Computed values

(20-1) Ag2GeHgSe2Te2 surface (space group C2) | r2SCAN+rVV10 (remark: perhaps lowered by a distortion) | E_surf: 0.39 J/m^2
(101) BInNiRh2 surface (space group P4/mmm), no spin | r2SCAN | E_surf: 1.97 J/m^2
(11-20) Ga5S21Y9 surface (space group R3) | r2SCAN | E_surf: 0.61 J/m^2
(111) AgS32Y16Zn7 surface (space group P-43m) | r2SCAN | E_surf: 0.72 J/m^2
(100) Au5Ca surface (space group F-43m) | r2SCAN | E_surf: 0.86 J/m^2
(21-34) InNaS2 surface (space group R-3m) | r2SCAN+rVV10 | E_surf: 0.63 J/m^2
(10-10) Ge3Ti3V2 surface (space group P6_3/mcm) | r2SCAN+rVV10 | E_surf: 2.35 J/m^2
(30-32) SnTi2 surface (space group P-62m) | r2SCAN | E_surf: 1.41 J/m^2
(331) full-Heusler Co2SiV surface | r2SCAN | E_surf: 2.63 J/m^2
(105) AlGa2Ge5Ti4 surface (space group I-4m2) | PBEsol | E_surf: 1.67 J/m^2
(101) BaSSe2 surface (space group P2_1) | r2SCAN | E_surf: 0.37 J/m^2
Er3Rh7P4 (space group C2/m), (112) surface | r2SCAN | E_surf: 1.49 J/m^2